{"compound": "Cs2TiTeO6", "space_group": "Fm-3m, #225", "method": "MACE-MPA-0 (machine-learned potential)", "heat of formation [eV per atom]": -1.70}
{"compound": "Sc6YInO12", "space_group": "R-3, #148", "method": "rVV10", "remark": "doubtful: it includes the strain energy of another functional's geometry", "heat of formation [eV per atom]": -3.45}
{"compound": "PbIn4P4Se", "space_group": "R3m, #160", "method": "PBEsol", "heat of formation [eV per atom]": -0.16}
{"compound": "ordered Sc0.6In0.2Al0.2N", "space_group": "R3m, #160", "method": "PET-OMAD-S (machine-learned potential)", "heat of formation [eV per atom]": -1.43}
{"compound": "LiTaIrAl", "space_group": "F-43m, #216", "method": "LDA", "heat of formation [eV per atom]": -0.67}
{"compound": "InGa4Al3N8", "space_group": "R3m", "method": "PET-OMat-S (machine-learned potential)", "heat of formation [eV per atom]": -0.75}
{"compound": "ordered PbS0.4Se0.6", "space_group": "I4/mmm, #139", "method": "HSE06", "heat of formation [eV per atom]": -0.59}
{"compound": "TaCoIr2", "space_group": "I-4m2, #119", "method": "PET-OMat-S (machine-learned potential)", "heat of formation [eV per atom]": -0.41}